Simulation summary

With r2SCAN, we obtain for Cu9PdPt2 in P4/mmm an ε′(633 nm) of -11 and an optical dielectric constant (imaginary part, 633 nm) of 18.